| crystal | space group | system | experiment | theory | remark | ΔE$_f$ [eV per atom] |
|---|---|---|---|---|---|---|
| In2GaAl2As5 | Cm | - | - | MACE-MPA-0 (machine-learned potential) | - | -0.3 |
| MgFeB$_4$ | P6/mmm | - | - | SevenNet-l3i5 (machine-learned potential) | - | -0.2 |
| MoWPt3Au3 | I4mm | - | - | MACE-MPA-0 (machine-learned potential) | - | 0.3 |
| HfZrV$_2$S$_3$Se$_5$ | - | ultrathin sheet | - | PET-OMat-S (machine-learned potential) | - | -1.1 |
| IrPtGeSi | P2$_1$/m | - | - | PET-OMat-S (machine-learned potential) | - | -0.6 |
| orthorhombic K$_3$SbS$_4$ | - | - | - | PBE | - | -0.9 |
| Ag$_2$Cu$_3$Cl$_4$Br | R3m | - | - | LDA | doubtful: it includes the strain energy of another functional's geometry | -0.5 |
| NaAgP$_4$Bi$_2$Se$_{12}$ | P1 | - | - | PBEsol | doubtful: it includes the strain energy of another functional's geometry | -0.2 |
| In$_2$Ga$_2$BAlAs$_6$ | Cm | - | - | LDA | - | -0.2 |
| AlCu | C2/m | - | AlCu (η2, C2/m): formation enthalpy -39.9 kJ/mol | r2SCAN | - | -0.1 |
| BAl$_3$N$_4$ | Pm | - | - | optB88-vdW | doubtful: it includes the strain energy of another functional's geometry | -1.4 |
| SrBiS$_2$F | P4/nmm | ultrathin sheet, layer count 1 | - | rev-vdW-DF2 | - | -1.9 |